Calculated properties

| compound | symmetry | expt. | theory | lattice constant a [Å] | lattice constant b [Å] | lattice constant c [Å] | density [g/cm³] | mean distance to the nearest neighbour [Å] | β of the conventional cell [°] |
|---|---|---|---|---|---|---|---|---|---|
| CuZr | #8 | CuZr (amorphous, metallic glass): density = 7.33 g/cm³ | DFT-PBEsol | 6.426 | 8.157 | 5.322 | 7.618 | 2.611 | 104.7 |